Formula & Method & Remark & E$_a$ relative to separately adsorbed reactants [eV] \\
\hline
reaction Mo(C6H6)2* + O* → Mo(cyclo[CCHCHCHCHCH])(C6H6)* + OH* on Mo(111) & r2SCAN+rVV10//rev-vdW-DF2 & the same calculation in rev-vdW-DF2 missed its lab check & 0.88 \\
elementary step CH$_3$CH* + O* → CH$_3$C* + OH* on Ir(100) & RPBE//rev-vdW-DF2 & a lower minimum lies just before the saddle & 0.42 \\